A-type Lu2O3; PBEsol; calculated smallest direct gap 3.764 eV; vs observed: Lu2O3 (Ia-3): band gap 5.5 eV
tetragonal CuAlGaSe4 (space group I-4); PET-MAD-S 1.6 (machine-learned potential); volume 23.6 Å³ per atom
tetragonal TiHfCN (space group P4/mmm); PBEsol; bulk modulus 276 GPa
CoPdPt2Ni4 (space group Pmmm); PBEsol; magnetic moment 0.67 μB per atom